Calculated properties

rev-vdW-DF2 predicts that the reaction AlCl3* → AlCl2* + Cl* on Al-terminated Al3Ta(110) precovered with 5.7 I per nm² (1.4 nm² cell) (remark: this method missed its lab check on clean surfaces' barriers; any barrier to entering the layer is left out) has an Ea,app (from the gas-phase reactant) of -0.54 eV.

RPBE//rev-vdW-DF2 predicts that the reaction CH3CH(CH3)OH* → CH3CH(CH2)OH* + H* on Mo(110) precovered with 1.7 C6H6 per nm² (1.75 nm² cell) (remark: any barrier to entering the layer is left out) has an Ea,app (from the gas-phase reactant) of 1.44 eV.

LC-ωPBE-D3(BJ)/SMD//B3LYP-D4 with no outer waters gives the aqueous conversion of [Al(C6H15NO3)(H2O)5]³⁺ (octahedral, singlet, ligand bound by 1 alcohol O, protonated at alcohol O ×2 and amine N) to [Al(C6H16NO3)(OH)(H2O)4]³⁺ (octahedral, singlet, ligand bound by 1 alcohol OH, protonated at alcohol O ×2, amine N and coordinated alcohol O) (balanced by liquid water; ligand, in any protonation state: triethanolamine) (remark: not checked against measurements) a ΔG° at 25 °C of 8.5 kJ mol⁻¹.

HSE06 hybrid DFT predicts that an N atom (bonded to 3 Si at 1.74 to 1.79 Å; 3.6 Å from the defect's centre; 3.6 Å into the amorphous Si3N4 from the interface at the metal face (0001) of Al0.25Ga0.75N) at an N vacancy (charge +1; 5.3 Å into the amorphous Si3N4 from the interface at the N face (000-1) of Al0.25Ga0.75N) in a stack of Si3N4/Al0.25Ga0.75N (polar faces) (remark: one small model of the interface; includes a wider rearrangement of the stack) has a ground-state IAO charge of N of -1.10 e.